Computed values

| formula | symmetry | system | theory | energy of formation of a 5 nm nanocrystal based on surface slabs optimised with an ML potential instead of DFT [eV per atom] |
|---|---|---|---|---|
| LaTi3SnBi3 intermetallic | Fmmm, orthorhombic | - | r2SCAN, with faces that a learned potential relaxed and DFT didn't | -0.328 |
| Sc2HCl | P3m1 | face: (0 0 1) | BEEF-vdW, with faces that a learned potential relaxed and DFT didn't | -0.826 |
| TmAlO3 | P63/mmc | - | PBEsol, with faces that a learned potential relaxed and DFT didn't | -3.258 |
| α-HoSF | - | - | r2SCAN, with faces that a learned potential relaxed and DFT didn't | -3.246 |
| strontium scandium antimonide (SrScSb) | I4/mmm, tetragonal | - | r2SCAN+rVV10, with faces that a learned potential relaxed and DFT didn't | -0.812 |
| barium magnesium fluoride (Ba2MgF6) | I4/mmm, tetragonal | - | PBEsol, with faces that a learned potential relaxed and DFT didn't | -3.693 |
| monazite NdPO4 | - | - | r2SCAN, with faces that a learned potential relaxed and DFT didn't | -3.158 |
| Gd2CI | R-3m, rhombohedral | - | r2SCAN, with faces that a learned potential relaxed and DFT didn't | -0.725 |
| thulium sulfide (TmS2) | P21/c, monoclinic | - | r2SCAN, with faces that a learned potential relaxed and DFT didn't | -1.825 |
| europium osmium silicide (EuOs2Si2) | I4/mmm, tetragonal | face: (0 0 1) | r2SCAN, with faces that a learned potential relaxed and DFT didn't | -0.341 |
| Zn | P-3m1, trigonal | face: (0 0 1) | PBEsol, with faces that a learned potential relaxed and DFT didn't | 0.103 |
| Mg2Ir5B2Sb | P4/mbm, tetragonal | - | PBEsol, with faces that a learned potential relaxed and DFT didn't | -0.169 |
| gadolinium gallium germanide (GdGaGe) | P-6m2, hexagonal | face: (0 0 1) | r2SCAN, with faces that a learned potential relaxed and DFT didn't | -0.547 |
| CaAl2Si2 | P-3m1 | face: (0 0 1) | PBEsol, with faces that a learned potential relaxed and DFT didn't | -0.152 |
| lithium chromium oxide (Li5Cr3O7) | P21/m, monoclinic | - | r2SCAN, with faces that a learned potential relaxed and DFT didn't | -2.245 |
| EuZnAsF | R-3m | - | r2SCAN, with faces that a learned potential relaxed and DFT didn't | -1.941 |
| NdZnON | P63mc, hexagonal | - | r2SCAN, with faces that a learned potential relaxed and DFT didn't | -1.462 |
| magnesium fluoride (MgF2) | Pnma, orthorhombic | - | r2SCAN, with faces that a learned potential relaxed and DFT didn't | -3.711 |
| lead erbium bismuth oxide (PbErBiO4) | P42/m, tetragonal | - | r2SCAN, with faces that a learned potential relaxed and DFT didn't | -2.100 |
| copper zinc oxide (Cu2ZnO4) | I41/amd, tetragonal | - | r2SCAN, with faces that a learned potential relaxed and DFT didn't | -0.780 |
| lithium lanthanum phosphide (Li3LaP2) | P-3m1, trigonal | face: (0 0 1) | r2SCAN, with faces that a learned potential relaxed and DFT didn't | -1.034 |
| silver cobalt oxide (Ag2CoO2) | P-3m1, trigonal | face: (0 0 1) | r2SCAN, with faces that a learned potential relaxed and DFT didn't | -0.649 |
| Mg3Zn2F10 | C2/m | - | r2SCAN, with faces that a learned potential relaxed and DFT didn't | -3.255 |
| delafossite LaCuO2 | - | - | r2SCAN, with faces that a learned potential relaxed and DFT didn't | -2.368 |
| δ-Ni2Al3 | P-3m1, trigonal | face: (0 0 1) | r2SCAN, with faces that a learned potential relaxed and DFT didn't | -0.422 |
| La3Ru | Pnma | - | r2SCAN, with faces that a learned potential relaxed and DFT didn't | -0.008 |
| Nd2O2(CO3) | Cmcm, orthorhombic | - | r2SCAN, with faces that a learned potential relaxed and DFT didn't | -2.882 |
| Ca2Ir5B2As | P4/mbm, tetragonal | - | r2SCAN, with faces that a learned potential relaxed and DFT didn't | -0.293 |
| CaZnOSe | P63mc, hexagonal | face: (1 1 6) | r2SCAN, with faces that a learned potential relaxed and DFT didn't | -1.884 |
| L10 AgSbTe2 | - | face: (0 0 1) | r2SCAN+rVV10, with faces that a learned potential relaxed and DFT didn't | 0.045 |
| TmBO3 | C2/c, monoclinic | - | r2SCAN, with faces that a learned potential relaxed and DFT didn't | -3.328 |
| Tl2EuTe2 | P-3m1 | face: (0 0 1) | r2SCAN, with faces that a learned potential relaxed and DFT didn't | -0.890 |